Computed values

crystal & case & method & remark & number of broken back bonds in the cell \\
\hline
H-adsorbed Ag(111) (θ = 10.4 H/nm², initially adsorbate-free surface) & 0.86 nm² surface cell & r2SCAN+rVV10 & - & 0 \\
initially bare Ru(10-10), after adsorbing 17.4 H per nm² & 0.92 nm² cell & r2SCAN+rVV10 & r2SCAN+rVV10's magnetism here may be an artefact & 0 \\